DFT results

* CaAg2NI in P4/mmm: DFT (LDA) calculated band gap 0.0 eV
* GeSi3C3Sn in P3m1, +0.8% [11-20] uniaxial strain: PBE+D3(BJ) volume 14 Å³ per atom
* Nb2CB in R-3m: SevenNet-l3i5 (machine-learned potential) bulk modulus 289 GPa
* Al2Ga2InP5 in Cm: DFT-PBE energy of formation -0.5 eV per atom
* Al6Ga3Cr3Si in P63/mmc: DFT-PBE lattice constant a 7.511 Å, lattice constant c 7.848 Å
* MoWTe4 in C2/m, -1.6% [001] uniaxial strain: rev-vdW-DF2 energy relative to the unstrained cell 2.609 meV/atom, uniaxial stress, positive in tension -2.035 GPa
* NaLiC2 in Imm2, +3% biaxial strain in the (010) plane: PBE+D4 (remark: doubtful) lowest optical phonon at the zone centre (negative if imaginary) 184.6 cm⁻¹
* Li2CoMnO4 in I-4m2: DFT-PBEsol volume 8 Å³ per atom
* SnGe6C in P3m1: DFT (LDA) density of states within about 0.2 eV of the Fermi level 0.046 states/eV per atom
* Ge2Ga2O5 in P-3m1, at 1 GPa: HSE06@PBE calculated smallest direct gap 1.851 eV
* MgO, isolated sheet: WC calculated band gap 3.4 eV
* orthorhombic GeS in Pnma, +3% biaxial strain in the (100) plane: DFT (LDA) calculated band gap 1.2 eV [lab value: unstrained GeS (orthorhombic, Pnma): band gap 1.74 eV (4.2 K)]
* chalcopyrite CuInSe2 in I-42d, -1.5% biaxial strain in the (001) plane: DFT-PBEsol strain normal to the (001) plane 1.985 %
* 2H-WSSe in P63mc, -1% (0001) biaxial strain: DFT-r2SCAN hole mass (harmonic mean over directions) 0.717 m_e
* h-BN in P63/mmc, +2.25% shear, axes [11-20] and [1-100]: DFT (LDA) (remark: doubtful) hole mass (harmonic mean over directions) 0.935 m_e
* AgLaSb2 in P4/nmm, +1.2% (100) biaxial strain: DFT-PBEsol energy relative to the unstrained cell 2.595 meV/atom, mean in-plane stress, positive in tension 1.365 GPa
* W3MoO12 in Pmm2, -4.5% biaxial strain in the (001) plane: DFT-PBEsol (remark: doubtful) energy relative to the unstrained cell 72.68 meV/atom
* calcite-type GaBO3 in R-3c, +2% biaxial strain in the (10-10) plane: PET-MAD-S 1.6 (machine-learned potential) energy relative to the unstrained cell 7.745 meV/atom, mean in-plane stress, positive in tension 6.894 GPa
* ZnMgO2 in P-3m1: HSE06@PBE calculated band gap 3.8 eV [lab value: Mg0.5Zn0.5O (alloy): band gap 4.5 eV (film, metastable solid solution)]
* Zr2N2O in Cc: DFT-HSE06 calculated band gap 3.2 eV
* ZnMgF4 in Cmmm: DFT-PBEsol calculated band gap 4.7 eV
* Ag4Sc in I4/m: WC density of states at the Fermi level 0.356 states/eV per atom
* ZnSiSe3 in R3c: DFT-PBE density 5.226 g/cm³, mean distance to the nearest neighbour 2.450 Å, lattice constant a 6.466 Å, lattice constant c 17.40 Å, mean distance from the Se site to its 4 nearest neighbours 2.593 Å
* CuPb2TeO6 in I4/m, +2% (001) biaxial strain: DFT (LDA) largest spin moment on one atom 0.000 μB
* Bi4PO4Br in C2/m: MACE-MPA-0 (machine-learned potential) bulk modulus 40 GPa
* double perovskite WMgBa2O6: DFT-PBE (remark: without LO-TO splitting) top optical phonon 780 cm⁻¹ [lab value: highest zone-centre phonon 817 cm⁻¹ (ordered perovskite, nu1 mode of WO6 octahedron, Raman)]
* NaLiTe in Pnma: HSE06@PBE calculated band gap 3.2 eV
* Al2KRbCl8 in Cmmm: SevenNet-0 (machine-learned potential) volume 27 Å³ per atom
* Zn4SeTe3 in P-4m2: PBEsol+D3(BJ) (remark: doubtful: it includes the strain energy of another functional's geometry) energy of formation -0.4 eV per atom
* GaInN2 in Pna21: DFT-r2SCAN volume 13 Å³ per atom
* Ni3Cu in Pmmm: DFT-PBEsol density of states within about 0.2 eV of the Fermi level 1.410 states/eV per atom, mean Fermi velocity 1.987 10⁵ m/s, spin polarisation near the Fermi level -72.22 %, largest spin moment on one atom 0.546 μB
* Ge3Si3N8 in P-6, +2% biaxial strain in the (0001) plane: DFT-PBEsol volume 12 Å³ per atom